At the PBE level, wurtzite magnesium monoxide [#186] shows an energy relative to the R-3m structure of 11.97 meV/atom.
At the PET-OMAD-S (machine-learned potential) level, AuAg [P-6m2] shows an energy relative to the R-3m structure of -13.53 meV/atom.
At the rSCAN level, cubic manganous chloride [#225] (remark: not the ground state; doubtful: it includes the strain energy of another functional's geometry) shows an energy relative to the R-3m structure of 284.7 meV/atom.
According to PET-OMat-S (machine-learned potential), cubic titanium monosulphide [#216] has an energy relative to the R-3m structure of 367.5 meV/atom.
According to r2SCAN, Mg3ZnO4 [P4/mmm] (remark: doubtful: it includes the strain energy of another functional's geometry) has an energy relative to the R-3m structure of -0.90 meV/atom.
According to PBE, zinc-blende Si0.5Sn0.5 has an energy relative to the R-3m structure of -93.52 meV/atom.
According to MACE-MPA-0 (machine-learned potential), tetragonal TaHfO4 [#88] has an energy relative to the R-3m structure of -32.90 meV/atom.
At the PBEsol level, tetragonal ordered CdSe0.5Te0.5 [#115] shows an energy relative to the R-3m structure of -106.6 meV/atom.
At the GFN1-xTB (tight binding) level, fcc metallic silver shows an energy relative to the R-3m structure of -2.72 meV/atom.
According to TPSS, 4H-GeC [P63mc] (started as P63mc (form 1)) (remark: doubtful: it includes the strain energy of another functional's geometry) has an energy relative to the R-3m structure of -109.8 meV/atom.
At the SevenNet-0 (machine-learned potential) level, cubic calcium disilicide [#225] shows an energy relative to the R-3m structure of 965.5 meV/atom.
At the PBE+D3(BJ) level, tetragonal cadmium dichloride [#115] shows an energy relative to the R-3m structure of 82.57 meV/atom.
At the LDA level, hexagonal elemental antimony [#194] (remark: doubtful: it includes the strain energy of another functional's geometry) shows an energy relative to the R-3m structure of 242.0 meV/atom.
According to LDA, monoclinic dibismuth triselenide [#15] (remark: doubtful: it includes the strain energy of another functional's geometry) has an energy relative to the R-3m structure of 92.23 meV/atom.
According to MACE-MPA-0 (machine-learned potential), monoclinic SnHfO4 [#14] has an energy relative to the R-3m structure of -109.9 meV/atom.
According to MACE-MPA-0 (machine-learned potential), LiNiO2 [C2/m] has an energy relative to the R-3m structure of -7.21 meV/atom.
At the revPBE level, In [C2/m] (remark: doubtful: it includes the strain energy of another functional's geometry) shows an energy relative to the R-3m structure of -0.41 meV/atom.
At the vdW-DF-cx level, tetragonal ordered Hf0.5Zr0.5O2 [#88] (remark: doubtful: it includes the strain energy of another functional's geometry) shows an energy relative to the R-3m structure of -21.20 meV/atom.
At the BLYP level, orthorhombic CuNi3 [#65] (remark: doubtful: it includes the strain energy of another functional's geometry) shows an energy relative to the R-3m structure of 39.94 meV/atom.
According to PBE, Pb2SSe [R-3m] (started as Cm) has an energy relative to the R-3m structure of 0.00 meV/atom.
According to non-SCC DFTB+LJ (tight binding), rhombohedral graphite (C) [R-3m] (started as C2/m) (remark: doubtful: it includes the strain energy of another functional's geometry) has an energy relative to the R-3m structure of -0.01 meV/atom.
At the PBE level, ScAlN2 [I41/amd] shows an energy relative to the R-3m structure of 40.34 meV/atom.
According to WC, cubic MoNb [#221] (remark: doubtful: it includes the strain energy of another functional's geometry) has an energy relative to the R-3m structure of -393.9 meV/atom.
At the PET-OMat-S (machine-learned potential) level, monoclinic indium sesquitelluride [#12] (remark: doubtful: it includes the strain energy of another functional's geometry) shows an energy relative to the R-3m structure of 22.71 meV/atom.
According to LDA, CdI2-type anhydrous magnesium chloride (remark: doubtful: it includes the strain energy of another functional's geometry) has an energy relative to the R-3m structure of 0.06 meV/atom.
At the GFN1-xTB (tight binding) level, hexagonal ordered Sn0.5Ge0.5 [#186] shows an energy relative to the R-3m structure of -48.09 meV/atom.
At the LDA level, α-ScHO2 (remark: doubtful: it includes the strain energy of another functional's geometry) shows an energy relative to the R-3m structure of -22.48 meV/atom.
At the r2SCAN+D3(BJ)-ATM+SOC level, InGaN2 [Pna21] (remark: doubtful: it includes the strain energy of another functional's geometry) shows an energy relative to the R-3m structure of -353.9 meV/atom.
At the MACE-MPA-0 (machine-learned potential) level, L10 FeNi [#123] shows an energy relative to the R-3m structure of -74.74 meV/atom.
At the r2SCAN level, orthorhombic dicesium oxide [#62] shows an energy relative to the R-3m structure of 55.46 meV/atom.
At the RPBE level, rhombohedral silver bismuth sulphide [#166] (P-3m1 starting geometry) (remark: doubtful: it includes the strain energy of another functional's geometry) shows an energy relative to the R-3m structure of 0.31 meV/atom.
According to MACE-MPA-0 (machine-learned potential), cubic nickelous chloride [#225] (remark: doubtful: it includes the strain energy of another functional's geometry) has an energy relative to the R-3m structure of 543.0 meV/atom.